HSE06 gives Mn3Ca2O8 (space group #12) a calculated energy band gap of 3.49 eV.
r²SCAN predicts that CrTi2C2N (space group #164) has a magnetization M of 0.00 Bohr magnetons per atom.
r²SCAN gives thallium bismuth selenide (space group #166) (element: Se) an average screening-induced shift of the selenium 3d5/2 level of 0.06 eV.
r²SCAN gives TlCu3Te2 (space group C2/m) a magnetization M of 0.00 Bohr magnetons per atom.